Simulation summary

Within VASP (RPBE), Pt-covered Ir(111) held at 170 °C under 10000 Pa is found to have a lowest exchange energy with the second layer of 0.46 eV, a barrier of O + H of 1.02 eV, a barrier of OH + H of 0.60 eV and a log10 of the cleaning time in seconds of -1.18. calcite-type gallium borate was studied in r2SCAN+rVV10, where its hole mass in the heaviest direction equals 3.19 mₑ, its holes' distance to the next band at their edge equals 0.00 eV, its electrons' least distance to the next band, among the states near their edge equals 2.07 eV and its holes' least distance to the next band, among the states near their edge equals 0.00 eV. Within GGA-PBE, BaPt2 [Fd-3m] is found to have a volume of 22 Å³/atom. Within r²SCAN, LiAlS2 [P1] is found to have a magnetic moment of 0.0 μB/atom.